First-principles data

[the Boltzmann equation for a metal (r²SCAN, scaled by Ziman's formula, with PBEsol's spin-orbit correction)] Zr5AlSb3 (P63/mcm): phonon-limited resistivity at 77 K by Ziman's formula in r2SCAN, with any correction for spin-orbit coupling = 10.89 μΩ cm
[the bands' velocities (r²SCAN, with PBEsol's spin-orbit correction)] HfVIr (Cmcm), spin-orbit: if heavy: plasma energy in r2SCAN, with any correction for spin-orbit coupling = 2.33 eV
[Boltzmann equation in r²SCAN] LiNbO2 (P63/mmc): share of the lattice thermal conductivity that is tunnelling between modes at 300 K by the Boltzmann equation in r2SCAN = 0.75 %, ratio of the best direction's lattice thermal conductivity to the worst's at 300 K by the Boltzmann equation in r2SCAN = 5.21, lattice thermal conductivity in r2SCAN at 300 K in the worst direction = 5.34 W/(m K), mean width of the phonons, as a share of their frequency, at 300 K by the Boltzmann equation in r2SCAN = 1.54 %, mean lattice thermal conductivity at 300 K by the Boltzmann equation in r2SCAN = 20.33 W/(m K)
[HSE06 with independent particles] wurtzite GaN, wavelength: 589: absorption coefficient at 589 nm on HSE06's bands = 0 per μm, electronic permittivity by independent particles on HSE06's bands = 4.73, Abbe number on HSE06's bands = 23.9 [lab value: electronic permittivity = 5.35 (hexagonal, 298 K)]